DFT results

Hg2SeTe (space group R3m), Ag substituting for Hg (next to 4 Te), 1 in 16 by SOGGA → calculated gap between the highest occupied and lowest unoccupied levels 0.000 eV
Pb8Cd4Sn4AsTe15 (space group Cm) by hybrid DFT (HSE06) → calculated gap between the highest occupied and lowest unoccupied levels 0.000 eV
Ba2CuSi2O7 (space group P-421m), S_O center (site 1 of 3), on 1 of 28 sublattice sites by hybrid DFT (HSE06) → calculated gap between the highest occupied and lowest unoccupied levels 3.360 eV, net spin magnetization integrated over the cell 4 Bohr magnetons, largest atomic spin magnetic moment 0.777 Bohr magnetons
Bi4Si3O12 (space group I-43d), Co substituting for Si, 1 in 6 by evGW0@r2SCAN → calculated gap between the highest occupied and lowest unoccupied levels 3.630 eV
NiN2S2 (space group C2/m), P_S center, with 25% phosphorus by r2SCAN+rVV10 → calculated gap between the highest occupied and lowest unoccupied levels 0.000 eV
PtSiSb (space group Pbca), Pt_Sb^{×} center, simulation box of 24 atoms by DFT (r2SCAN) → calculated gap between the highest occupied and lowest unoccupied levels 0.000 eV
SnGe8Si3 (space group Pm), Vac_Ge^{×} center (site 5 of 8), simulation box of 24 atoms by TPSS (remark: doubtful: a label or description may not fit the structure that was computed) → calculated gap between the highest occupied and lowest unoccupied levels 0.000 eV
silver aluminum telluride (AgAlTe2) (space group I-42d), Ta_Al center, on 1 of 8 sublattice sites by DFT-PBEsol → calculated gap between the highest occupied and lowest unoccupied levels 0.000 eV